DFT results

## GaBe2CuSe4 (space group No. 121)
r²SCAN results
remark: signs depend on the cell's orientation
second-harmonic generation coefficient d14: 7.84 pm/V

## ZnGa2SiAs4 (space group I-42m), holes
HSE06 with spin–orbit coupling results
peak τ-scaled power factor σS²/τ at 300 K: 8.1 ×10¹⁰ W/(m K² s)
peak τ-scaled power factor σS²/τ at 600 K: 30 ×10¹⁰ W/(m K² s)
peak τ-scaled power factor σS²/τ at 900 K: 59 ×10¹⁰ W/(m K² s)